When the dissociation of adsorbed AlH(CH3) into adsorbed AlH and CH3 on the Al-terminated NiAl(100) surface is calculated with RPBE//rev-vdW-DF2, the activation energy (Ea) relative to the adsorbed reactant state is 0.88 eV. When the reaction chd* → cyclo[CH2CHCHCHCHCH]* + H* on Ir(111) precovered with 1.9 hfac per nm² (1.61 nm² cell, chd: 1,3-cyclohexadiene, hfac: hexafluoroacetylacetonate) is calculated with RPBE//rev-vdW-DF2, the activation energy (Ea) relative to the adsorbed reactant state is 0.64 eV. We ran optB88-vdW//rev-vdW-DF2 on the reaction Al(CH3)2Cl* → Al(CH3)Cl* + CH3* on Al-terminated RuAl(100) precovered with 3.1 (Cp) per nm² (in-plane cell area 1.61 nm²) (remark: the same calculation in rev-vdW-DF2 missed its lab check on clean surfaces' barriers; the saddle has no imaginary mode on a rigid slab) and found that its activation energy (Ea) relative to the adsorbed reactant state is 1.14 eV. When the reaction Rh(Me-amd)(CO)2* → Rh(CO)2* + Me-amd* on Rh(111) precovered with 5.7 NH per nm² (1.57 nm² cell, Me-amd: N,N'-dimethylacetamidinate) is calculated with rev-vdW-DF2 (remark: this method missed its lab check on clean surfaces' barriers; the barrier may be too high, as the path starts above the reactants' lowest state), the activation energy (Ea) relative to the adsorbed reactant state is 0.49 eV and the transition-state energy relative to the gas-phase reactant is -1.86 eV. When the reaction NH3* → NH2* + H* on Ru(0001) precovered with 1.3 cod per nm² (1.59 nm² cell, cod: 1,5-cyclooctadiene) is calculated with optB88-vdW//rev-vdW-DF2 (remark: the same calculation in rev-vdW-DF2 missed its lab check on clean surfaces' barriers), the activation energy (Ea) relative to the adsorbed reactant state is 1.31 eV and the Ea of the reverse step, with the products adsorbed apart as the reference is 1.51 eV. We ran optB88-vdW//rev-vdW-DF2 on the decomposition of CH2CHNH2* into CHCHNH2* and H* over Ni/Si-terminated NiSi(010) (lattice constants ordered b < a < c) (remark: the same calculation in rev-vdW-DF2 missed its lab check) and found that its activation energy (Ea) relative to the adsorbed reactant state is 1.60 eV and its transition-state energy relative to the gas-phase reactant is -0.74 eV. We ran r2SCAN+rVV10//rev-vdW-DF2 on the elementary step Mo(N(CH3)2)4* → Mo(CH3NCH2)(N(CH3)2)3* + H* on a NH-precovered (9.1 nm⁻²) Mo(110) slab (in-plane cell area 1.75 nm²) (remark: the same calculation in rev-vdW-DF2 missed its lab check on clean surfaces' barriers; the layer rearranges into a higher form than its reference, and a lower one may exist; the layer has a lower arrangement that the search missed) and found that its activation energy (Ea) relative to the adsorbed reactant state is 0.57 eV. When the reaction Co(iPr-dad)2* → Co(CH3CH(CH3)NCHCNCH(CH3)CH3)(iPr-dad)* + H* on Si-terminated CoSi2(111) precovered with 4.0 CH3 per nm² (1.49 nm² cell, iPr-dad: 1,4-diisopropyl-1,4-diazabutadiene) is calculated with r2SCAN+rVV10//rev-vdW-DF2 (remark: the same calculation in rev-vdW-DF2 missed its lab check on clean surfaces' barriers; the layer rearranges into a higher form than its reference, and a lower one may exist), the activation energy (Ea) relative to the adsorbed reactant state is 0.64 eV and the ΔEa,app (covered − clean), with gas-phase reference states is 0.35 eV. We ran r2SCAN+rVV10//rev-vdW-DF2 on Cu(acac)2* → Cu(CH3C(O)CHC(CH2)O)(acac)* + H* on Al-terminated θ-CuAl2(001) with 2.7 C2H5 nm⁻² preadsorbed (1.83 nm² cell, acac: acetylacetonate) (remark: the same calculation in rev-vdW-DF2 missed its lab check on clean surfaces' barriers; the surface itself rearranges; it may split as it lands) and found that its activation energy (Ea) relative to the adsorbed reactant state is 0.94 eV.